Co13Ni3 in Amm2, neutral Co-on-Ni antisite (next to 9 Co and 3 Ni), 32-atom cell
functional: r2SCAN meta-GGA
N(E) within ~0.4 eV of EF: 0.789 states/eV per atom
spin polarisation of the electronic states near the Fermi level: -67.27 %
total magnetic moment per cell: 51.53 μB
largest on-site spin moment: 1.901 μB

Fe5Al8 in I-43m, #217, Co_Fe (12-fold site), 1 out of 10
functional: PBEsol+DMFT
long-time d-shell moment in the paramagnet (maximum over sites): 1.314 μB
highest instantaneous on-site magnetic moment of the d electrons: 2.055 μB

Y16Sc3Al5O36 in P1, #1
functional: MACE-MPA-0+D3(BJ) (machine-learned potential)
cell volume per atom: 14.1 Å^3/atom

Ag5Al4 in I4/mmm, #139
functional: r2SCAN meta-GGA
lattice parameter a: 8.750 Å
lattice constant c: 3.857 Å
ρ_calc: 7.280 g/cm^3
⟨dNN⟩: 2.790 Å
minimum distance between any two atoms: 2.787 Å

SrCaAg (110) surface in C2/m, #12, film 8.1 angstroms in thickness
functional: r2SCAN meta-GGA
computed E_gap: 0.00 eV

NbV2C2 (11-20) surface in R-3m, #166, film 7.5 angstroms in thickness
functional: SevenNet-0 (machine-learned potential)
γ_surf: 2.85 J/m²

YPt4Ge in Pmma, (001) surface, 6.8 Å film
functional: DFT (PBEsol)
work function: 3.70 eV

ZrMoN2 in P31m, #157
functional: HSE06 hybrid DFT
computed largest gap near EF: 0.334 eV
computed E_LUMO − E_HOMO: 0.334 eV

Ba2HfS4 in P21/m, Cl substituting for S (site 1 of 3), 1 in 16
functional: r2SCAN meta-GGA
computed largest gap near EF: 2.881 eV
computed E_LUMO − E_HOMO: 0.000 eV

ZrGe (zirconium monogermanide) in Cmcm, #63, (010) facet, film 15.1 angstroms in thickness
functional: r²SCAN+SOC
N(E) within ~0.2 eV of EF: 0.526 states/eV per atom

Pt2Si3 in P6_3/mmc, #194, Rh_Si (6-fold site), 1 out of 18
functional: DFT (PBEsol)
substitution energy: 0.65 eV

Ba3CrN3 (0001) surface in P6_3/m, #176, film 8.1 angstroms in thickness
functional: DFT (PBEsol)
computed E_gap: 0.00 eV